Calculated properties

OH-covered SiO$_2$ (101) surface (α-cristobalite model) with 4.9 (Si-O)3Si-OH groups per nm², etch step (*O)2SiF2 + H2O(g) → (*O)SiF2(OH) + *OH (H2O breaking the Si-O back bond; once the site has reacted with 1 HF), 1.63 nm² supercell; ωB97M-V//r2SCAN+rVV10 with a CCSD(T) cluster correction (remark: not checked against measurements); adsorption energy E$_{ads}$ prior to reaction, with negative values for exothermic adsorption: -0.65 eV; energy change from the separated reactants to the product: -0.11 eV
otherwise bare Ge(001)-2×1 surface with a full top layer of Si atoms, reaction SiH2Cl2(g) → SiHCl2* + H* (dissociative adsorption) at the two atoms of one dimer (bare Si and bare Si), 2.56 nm² supercell; RPBE//r2SCAN+rVV10 (remark: not checked against measurements); E$_{ads}$ of the unreacted molecule (negative = bound): 0.39 eV; energy change on going from the separated reactants to the product: -1.60 eV